DFT results

Q: What does PET-OMat-S+D3(BJ) (machine-learned potential) give for monoclinic Y$_2$H$_2$SeS$_3$ (Pm, no. 6) (+1.5% axial strain along [010] at fixed cross-section)?
A: The ΔE vs. the undeformed cell is 1.212 meV per atom and the applied uniaxial stress (σ > 0 for tension) is 1.153 GPa.

Task: estimate the rigid-ion Morse (force field) result for orthorhombic ZnTiO$_3$ (Cmc2$_1$, no. 36) (uniaxial [010] strain of +1.5%) (remark: doubtful: it relaxed to a cell whose proportions differ from the given one's by over 8%).
Answer: ΔE vs. the undeformed cell 1.698 meV per atom and applied uniaxial stress (σ > 0 for tension) 3.515 GPa